First-principles data

Q: What does r2SCAN give for ordered Cs0.25Rb0.25K0.5I in P2/m?
A: The ⟨dNN⟩ (I site, 6-fold coordination) is 3.676 Å.